{"formula": "an extra K atom in amorphous silicon oxycarbide with 9% C and no H", "case": "charge +1, mean over cells", "xc": "r2SCAN+rVV10 on r2SCAN geometries", "remark": "not checked against measurements; the glass is a bond-switching model; a lower path may be missing", "barrier to migrate 10 Å from its lowest site [eV]": 0.48}
{"formula": "unpassivated clean Al0.25Ga0.75N(10-10) surface", "case": "reaction NH3(g) → NH2* + H* (dissociative adsorption; NH2 goes to the Ga atom and H to the N atom) at two bonded surface atoms (bare Ga and bare N), slab model with a 1.29 nm² lateral cell", "xc": "transition-state theory on r2SCAN+rVV10", "remark": "this method missed its lab check on barriers; one random arrangement of the alloy; the adsorbed state is at another site", "log10 of the rate constant of crossing the barrier in s⁻¹ (from the adsorbed state, 700 °C)": 7.8, "log10 of the rate constant of crossing the barrier in s⁻¹ (from the adsorbed state, 900 °C)": 8.7, "log10 of the rate constant of crossing the barrier in s⁻¹ (from the adsorbed state, 1100 °C)": 9.4}
{"formula": "gas-phase dissociative ionization e⁻ + InCl3(thf) → InCl3⁺ + THF + 2 e⁻", "case": "thf: tetrahydrofuran", "xc": "PBE0-D3(BJ)//ωB97X-D3(BJ)", "remark": "not checked against measurements", "thermochemical threshold energy at 0 K [eV]": 11.93}
{"formula": "monoclinic HfZrO4", "sg": "Pc", "case": "V_O center, at an O site coordinated by 2 Hf and 2 Zr (mean distance 2.19 Å), magnetic moment 1 μB in charge state +1 and 0 μB in charge state 0, metastable configuration in charge state +1", "xc": "DD-r2SCAN", "remark": "such values missed their lab check", "relaxation energy (charge +1, from the geometry of charge 0) [eV]": 1.00, "Huang Rhys factor (charge +1, from the geometry of charge 0)": 30, "effective phonon energy (charge +1, along the +1/0 configuration coordinate) [meV]": 27, "relaxation energy (charge 0, from the geometry of charge +1) [eV]": 0.97, "Huang Rhys factor (charge 0, from the geometry of charge +1)": 28, "effective phonon energy (charge 0, along the +1/0 configuration coordinate) [meV]": 28}
{"formula": "a single Mo adatom on one layer of pseudomorphic Ta on Mo(110)", "xc": "r2SCAN+rVV10", "remark": "the added element's arrangement is assumed", "distance to the nearest Ta atom (at the easiest hop's saddle) [Å]": 2.47, "height above the clean surface's outermost atom (at the easiest hop's saddle) [Å]": 1.96, "Bader charge (at the easiest hop's saddle) [e]": -0.36, "magnitude of its Hirshfeld spin moment (at the easiest hop's saddle) [μB]": 1.14}
{"formula": "GaN(000-1):H", "case": "neutral O atom on N's site, θ_H = 0.75 ML, cell area 1.05 nm²", "xc": "rev-vdW-DF2//r2SCAN+rVV10", "remark": "r2SCAN+rVV10 missed its lab check; its electronic state is in doubt; the polar slab has an unscreened field", "segregation energy from the fifth atomic layer to the top atomic layer (a threefold site) (negative if favourable) [eV]": -0.81}
{"formula": "the gas-phase reaction MoO2Br2 + Si(OCH3)(OSiH3)3 → MoO2(OSi(OSiH3)3)Br + CH3Br", "case": "second reactant: a molecular model of a methoxy group; surface modeled: silica", "xc": "ωB97X-D3(BJ)", "reaction entropy at 298 K and 1 bar [J/(mol K)]": -42.6, "zero-point contribution to the reaction enthalpy [kJ/mol]": -2.0}
{"formula": "β-Si3N4", "sg": "P63/m", "case": "P on Si's site next to interstitial H, charge -1, spin 1/2, about C1 symmetry, nucleus: Si with 4 N at 1.74 to 1.75 Å, 3.0 Å from the atom with the most spin", "xc": "PBEsol on HSE06 geometries", "remark": "this charge is never the stable one; the isotropic part lacks core polarization", "isotropic ²⁹Si hyperfine coupling a [MHz]": -37.7, "axial ²⁹Si hyperfine coupling b (A∥ = a + 2b) [MHz]": -1.71}
{"formula": "InP (F-43m) with 6.25% of the P atoms replaced by S (1.2×10²¹ cm⁻³)", "case": "ordered neutral dopants, r2SCAN+rVV10 lattice parameters of the pristine host, spin-orbit coupling neglected", "xc": "LAK on r2SCAN geometries", "remark": "the same calculation in HSE06 missed its lab check", "rise of the absorption edge (undoped host with as many electrons in rigid bands) [eV]": 1.008, "optical effective mass (undoped host with as many electrons in rigid bands) [m_e]": 0.326, "unscreened plasma energy (undoped host with as many electrons in rigid bands) [eV]": 2.28}
{"formula": "gas-phase fragmentation of the PbO2⁻ anion to O⁻ and neutral PbO", "xc": "ωB97M-V//ωB97X-D3(BJ)", "remark": "not checked against measurements", "dissociation energy at 0 K [eV]": 2.49}
{"formula": "amorphous InGaZnO4", "case": "Zn atom (bonded to 4 O; 3.32 Å from the defect) at an O vacancy holding one H (charge +1; as H on metal; the missing O was bonded to 1 In and 3 Zn; nearest metals Zn at 1.9 Å, Zn at 2.0 Å, In at 2.0 Å, Zn at 2.8 Å and Zn at 3.3 Å)", "xc": "HSE06 on r2SCAN geometries", "remark": "such values missed their lab check; a learned potential made the glass; includes a lasting rearrangement of the glass", "quadrupole coupling C_Q of ⁶⁷Zn [MHz]": 29.6}
{"formula": "Si(100)-(2×1), with one Cl on each dimer atom", "case": "one impact of a neutral 5 eV Cl atom, incident along the normal, aimed at a point 0.1 Å from the highest Si atom, on a line that passes 0.75 Å from Cl 1.9 Å above the top and 0.10 Å from Si at the top, slab at 0 K, depths below the host's highest atom, negative above it", "xc": "r2SCAN molecular dynamics", "remark": "one trajectory, not a mean", "kinetic energy of the projectile (at 88.4 fs) [eV]": 0.78, "kinetic energy of the projectile (at 129.9 fs) [eV]": 0.17, "kinetic energy of the projectile (at 171.9 fs) [eV]": 0.08, "kinetic energy of the projectile (at 213.7 fs) [eV]": 0.65, "kinetic energy of the projectile (at 285.3 fs) [eV]": 0.34, "kinetic energy of the projectile (at 324.3 fs) [eV]": 0.74}
{"formula": "monoclinic HfO2", "sg": "P2_1/c", "case": "nearest-neighbor O_i–O_i pair, charge +1, spin 1/2, about C1 symmetry, nucleus: O with 3 Hf at 2.07 to 2.13 Å and 1 O at 2.20 Å, 2.2 Å from the atom with the most spin", "xc": "PBEsol on HSE06 geometries", "isotropic ¹⁷O hyperfine coupling a [MHz]": -22.4, "axial ¹⁷O hyperfine coupling b (A∥ = a + 2b) [MHz]": -30.3, "quadrupole coupling eQVzz/h of ¹⁷O [MHz]": -1.88, "net spin on the atom (in its Voronoi cell) [electrons]": 0.189}
{"formula": "Ca/Nb co-substituted Pca2₁ Hf0.5Zr0.5O2 (Ca on 6.25% of cation sites, Nb on 12.5% of cation sites)", "case": "cell relaxed to zero stress, single Hf13Zr13Nb4Ca2O64 SQS, all units switched together via the tetragonal structure", "xc": "DFT (PBEsol)", "remark": "the same calculation in r2SCAN+rVV10 missed its lab check; the tetragonal structure is no minimum here, so the path may pass by others; real films switch at far lower fields", "intrinsic coercive field from the path's steepest slope (forward) [MV/cm]": 10.1, "intrinsic coercive field from the path's steepest slope (backward) [MV/cm]": 13.5}
{"formula": "cluster of 2 W atoms on Ru(0001)", "case": "best structure from the search, no reaction with the substrate", "xc": "DFT (PBEsol)", "remark": "the same calculation in r2SCAN+rVV10 missed its lab check", "binding energy per atom against isolated adatoms (positive if bound) [eV]": -0.11, "energy to detach one atom as an isolated adatom [eV]": -0.21, "energy per atom relative to the bulk metal [eV]": 1.59, "binding energy per atom against free atoms (positive if bound) [eV]": 7.55}
{"formula": "decomposition of adsorbed Mo(NH2)F2 to adsorbed MoF2 and NH2 over the Mo/N-terminated (001) surface of β-Mo2N", "xc": "harmonic transition-state theory on r2SCAN+rVV10//rev-vdW-DF2", "remark": "the same calculation in rev-vdW-DF2 missed its lab check on barriers", "log10 of the forward rate constant in s⁻¹ (200 °C)": 3.7, "log10 of the forward rate constant in s⁻¹ (300 °C)": 5.3, "log10 of the forward rate constant in s⁻¹ (400 °C)": 6.4, "log10 of the backward rate constant in s⁻¹ (300 °C, per site at unit coverages)": 8.7}
{"formula": "cyclo[CH2CHCHCHCHCH] adsorbed on Mo/Si-terminated tetragonal MoSi2(110)", "xc": "rev-vdW-DF2", "shortest bond from adsorbate C to surface Mo [Å]": 2.32, "shortest bond from adsorbate C to surface Si [Å]": 1.98, "longest C-C bond length within the adsorbate [Å]": 1.52}
{"formula": "polar orthorhombic (Pca21) Hf0.5Zr0.5O2 with Y on 12.5% of the cation sites and Ta on 12.5% of the cation sites", "case": "stress-free, one quasi-random Hf12Zr12Y4Ta4O64 cell", "xc": "hybrid DFT (HSE06)", "remark": "not checked against measurements", "computed band gap (counting any defect levels) [eV]": 5.26}
{"formula": "amorphous In2O3", "case": "O atom (bonded to 4 In; 3.01 Å from the defect) at an O vacancy holding one H (charge -1; as H on metal; the missing O was bonded to 3 In; nearest metals In at 1.4 Å, In at 1.9 Å, In at 2.3 Å, In at 3.1 Å and In at 3.8 Å)", "xc": "DFT (r2SCAN)", "remark": "not checked against measurements; a learned potential made the glass; metals trap two of the electrons, and in HSE06 such forms are almost never as stable as charge +1; without the cell's charged background, about 0.2 eV higher per unit of positive charge; with the core hole its sign may differ", "initial-state O 1s binding-energy shift (relative to its element's mean in the defect-free film) [eV]": -0.35, "initial-state O 1s binding-energy shift (relative to the same atom without the defect) [eV]": 0.01}
{"formula": "gas-phase reaction InCl2(OAc) → InCl2 + OAc", "xc": "a collision-limit estimate on ωB97M-V//PBE0-D3(BJ)", "remark": "not checked against measurements", "log10 of an upper bound on the high-pressure rate constant in s⁻¹ (200 °C)": -24.7, "log10 of an upper bound on the high-pressure rate constant in s⁻¹ (300 °C)": -17.0, "log10 of an upper bound on the high-pressure rate constant in s⁻¹ (400 °C)": -11.5}
{"formula": "H3PO4-promoted Si–N hydrolysis of the silicon nitride model cluster Si(NH2)3-NHSi(OH)3 in water", "case": "plus 3 explicit H2O, etchant conc. 1 M, proceeding associatively on a path other than the lowest found", "xc": "PBE0-D3(BJ)/SMD//B3LYP-D4", "remark": "this method missed its lab check; ωB97M-V's Si-N barriers are far below those from measured etch rates", "Gibbs energy barrier at 25 °C (largest rise from the reactants or any minimum reached first) [kJ/mol]": 48.1}
{"formula": "gas-phase dissociative electron attachment e⁻ + MoCpCl(CO) → MoCl(CO) + Cp⁻", "xc": "r2SCAN-D4//ωB97X-D3(BJ)", "remark": "not checked against measurements", "thermochemical threshold energy at 0 K [eV]": 1.99}
{"formula": "gaseous (CH3)3CNH2", "case": "10 Pa in N2 diluent (100 Pa)", "xc": "unimolecular rate theory on PBE0-D3(BJ)", "remark": "the same calculation in ωB97M-V missed its lab check on main-group rates", "log10 of an upper bound on the total one-step unimolecular decomposition rate in s⁻¹ (100 °C)": -25.5, "log10 of an upper bound on the total one-step unimolecular decomposition rate in s⁻¹ (200 °C)": -16.1, "log10 of an upper bound on the total one-step unimolecular decomposition rate in s⁻¹ (300 °C)": -9.9, "log10 of an upper bound on the total one-step unimolecular decomposition rate in s⁻¹ (400 °C)": -5.6, "temperature at which an upper bound on the total one-step unimolecular decomposition rate reaches 0.01 s⁻¹ [°C]": 510}
{"formula": "La/Ta co-substituted Pca2₁ ZrO2 (La on 3.12% of cation sites, Ta on 3.12% of cation sites)", "case": "zero external stress, random alloy modelled by one Zr30LaTaO64 SQS", "xc": "hybrid DFT (HSE06)", "remark": "not checked against measurements", "mean optical permittivity": 4.69}
{"formula": "B1 MgO", "case": "Cl_O center, global-minimum configuration found for each charge state", "xc": "DD-r2SCAN", "remark": "not checked against measurements", "relaxation volume (charge +1, Fermi level at the valence band top) [Å³]": 13.6, "relaxation volume (charge +1, Fermi level at the conduction band bottom) [Å³]": 24.0, "slope of the formation energy with tensile biaxial strain in the (001) plane (charge +1, Fermi level at the valence band top) [meV/%]": -216, "slope of the formation energy with tensile strain under uniaxial stress along [110] (charge +1, Fermi level at the valence band top) [meV/%]": -101}
{"formula": "clean tungsten (110) surface", "case": "reaction [C4H10O3P]H* + MoCl5 → [C4H10O3P]MoCl4* + HCl at a full inhibitor layer of butylphosphonic acid (bound by BuPO3H2 → PC4H10O3* + ½ H2; 5.4 per nm²), cell footprint 1.48 nm², gas pressure set to 10 Pa", "xc": "transition-state theory on optB88-vdW//r2SCAN+rVV10", "remark": "not checked against measurements; each molecule is taken to wait as the bound ion; from a constrained structure, not a true saddle; with estimated vibrations", "log10 of the reaction probability per collision (400 °C)": -11.7}
{"formula": "ZrSiO4 glass", "case": "reaction Si-O + H2O → Si-OH + H-O of one molecule with one Si-O bond, at one 1.64 Å bond picked for a low transition state, with the attacked Si bonded to 4 O, and the leaving O to 1 Si and 2 Zr at angles of 100° and 137° to the bond, in the product", "xc": "r2SCAN+rVV10", "remark": "a learned potential made the glass; other bonds change too; the attacked bond doesn't fully break", "distance from the attacked Si to the leaving O [Å]": 1.84, "distance from the attacked Si to the molecule's O [Å]": 1.75, "distance from the molecule's O to the transferred H [Å]": 2.45, "distance from the leaving O to the transferred H [Å]": 0.97}
{"formula": "Au_3 cluster on hydroxylated α-Al2O3(0001) with 15.3 bridging OH groups per nm²", "case": "lowest-energy flat-lying configuration", "xc": "r2SCAN+rVV10", "remark": "may include a change of the surface itself; the flat form isn't level", "shortest Au-Au distance within the cluster [Å]": 2.52, "shortest distance to a surface O atom [Å]": 2.16, "net Bader charge on the cluster [e]": -0.12, "net Hirshfeld spin moment on the cluster [μB]": 0.8, "adhesion energy against the free cluster frozen in this shape (positive if bound) [eV]": 1.57}
{"formula": "P42/nmc-phase ZrO2 with 6.25% Sc cation substitution, charge-compensated by vacancies on 1.56% of O sites, plus uncompensated vacancies on another 3.12% of O sites", "case": "zero external stress, random alloy modelled by one Zr30Sc2O61 SQS", "xc": "r2SCAN+rVV10", "density [g/cm³]": 5.932, "effective polar phonon frequency [cm-1]": 230}
{"formula": "amorphous multicomponent oxide with In, Ga and Zn cations in a mole ratio of 1:3:6", "case": "O atom (bonded to 1 Ga and 2 Zn; 3.81 Å from the defect) at an O vacancy (charge 0; the missing O was bonded to 1 In, 1 Ga and 2 Zn; nearest metals Ga at 1.7 Å, Zn at 1.7 Å, Zn at 1.9 Å, In at 2.8 Å and Ga at 3.5 Å)", "xc": "HSE06 on r2SCAN geometries", "remark": "such values missed their lab check; a learned potential made the glass", "quadrupole coupling C_Q of ¹⁷O [MHz]": 5.77}
{"formula": "CH2 adsorbed on a bare TiSi2 (C54) (001) slab", "case": "intact molecule, surface coverage 0.64 nm^-2", "xc": "r2SCAN+rVV10", "remark": "the thin slab distorts; the surface is metastable, as it has a lower form", "net Bader charge on the adsorbate [e]": -1.46, "work function change on adsorption [eV]": -0.16, "magnitude of the adsorbate's Hirshfeld spin moment [μB]": 0.00}
{"formula": "reaction CpH* → (Cp)* + H* on Ni-terminated δ-Ni2Si(100) (axes b < a < c)", "xc": "rev-vdW-DF2", "remark": "this method missed its lab check", "activation barrier from the adsorbed reactant [eV]": 1.05, "energy of the transition state relative to the gas-phase reactant [eV]": -1.10}